θ-Al2O3 (C2/m), Si on Al's site next to a vacancy of O
functional: PBE0
E(1+/0) - E_VBM: 5.89 eV
E(0/1-) - E_VBM: 6.41 eV

KHg2AuCl8 (P-1, no. 2)
functional: r2SCAN+rVV10
Hg quadrupolar coupling constant CQ (absolute value): 529 MHz
Hg NQR frequency ν_NQR (highest line): 265 MHz
electric field gradient Vzz at Au: -5.85 ×10²¹ V/m²
Au quadrupolar asymmetry parameter ηQ: 0.72
Au quadrupolar coupling constant CQ (absolute value): 77.4 MHz
Au NQR frequency ν_NQR (highest line): 42.0 MHz

LiH2C5O4 (P-1), at 300 K
functional: r2SCAN
lattice thermal conductivity: 2.1 W/m-K
lattice thermal conductivity κ_pure of isotopically pure material: 2.1 W/m-K
lattice thermal conductivity at a crystallite size of 100 nm: 1.8 W/m-K
lattice thermal diffusivity: 1.1 mm²/s
heat-capacity-weighted phonon–phonon linewidth in per cent of frequency: 2.5

Ni6Cu5Zn (Immm, no. 71)
functional: r2SCAN + spin-orbit coupling
MAE/V: 0.036 MJ/m³
magnetic anisotropy energy (MAE): 0.0050 meV per magnetic atom